We ran DFT-PBEsol on a Cr atom occupying a Fe lattice site in L21 FeCo2Ga (dopant: Cr, 12.5%) and found that its mean density of states in a window of roughly ±0.4 eV centred on EF is 0.531 states/eV per atom, its spin polarization P close to the Fermi level is 14.00 %, its total spin moment per cell is 38.09 μB and its highest spin moment of any atom is 2.772 μB.
When a neutral As interstitial in In3PAs2 in P-3m1 (24-atom supercell) is calculated with rMS-RPBEl (remark: doubtful: a label or description may not fit the structure that was computed), the mean density of states in a window of roughly ±0.4 eV centred on EF is 0.362 states/eV per atom.
When a Bi atom occupying a Si lattice site (next to 1 Ge, 4 Si and 5 W) in W3GeSi5 in Fmm2 (1 out of 15) is calculated with HSE12s, the mean density of states in a window of roughly ±0.4 eV centred on EF is 0.134 states/eV per atom.
We ran DFT-r2SCAN on In substituting for Ag in Ag2Cu3Al8 in Cmmm (1 in 4) and found that its mean density of states in a window of roughly ±0.4 eV centred on EF is 0.266 states/eV per atom.
We ran DFT-PBEsol on an O atom occupying a C lattice site in La3Rh2C2N3 in I4/mmm (1 out of 10) and found that its mean density of states in a window of roughly ±0.4 eV centred on EF is 0.282 states/eV per atom.
When a neutral S vacancy defect (site 1 of 4) in KV5S8 in C2/m (28-atom supercell) is calculated with DFT-r2SCAN (remark: doubtful: the average over energy may be far from the value at the Fermi level itself, and can even change the other way), the mean density of states in a window of roughly ±0.4 eV centred on EF is 0.376 states/eV per atom and the spin polarization P close to the Fermi level is 94.01 %.
When Ni substituting for Pt (4-fold site) in Sr2RuPt3Ge4 in P-4m2 (1 in 9) is calculated with DFT-r2SCAN, the mean density of states in a window of roughly ±0.4 eV centred on EF is 0.423 states/eV per atom.
We ran DFT-PBEsol on a Hg atom occupying an Al lattice site in Ti2Co4GaAl in P4/mmm (1 out of 4) and found that its mean density of states in a window of roughly ±0.4 eV centred on EF is 0.599 states/eV per atom, its spin polarization P close to the Fermi level is 35.39 %, its total spin moment per cell is 6.82 μB and its highest spin moment of any atom is 0.536 μB.
We ran BLYP on InGa4AlN3As3 in P3 and found that its mean density of states in a window of roughly ±0.4 eV centred on EF is 0.145 states/eV per atom.
When HfTaWSn in Pm is calculated with BLYP, the mean density of states in a window of roughly ±0.4 eV centred on EF is 0.633 states/eV per atom.
We ran DFT-HSE06 on WMn2 in P63/mmc (remark: doubtful: the cells may differ in a second way, such as a distortion that only some of them made, so their differences needn't come from the stated change) and found that its mean density of states in a window of roughly ±0.4 eV centred on EF is 0.724 states/eV per atom.
We ran DFT-r2SCAN on Co8ZnCdSi6 in R3 and found that its mean density of states in a window of roughly ±0.4 eV centred on EF is 0.410 states/eV per atom, its spin polarization P close to the Fermi level is -31.98 % and its highest spin moment of any atom is 0.704 μB.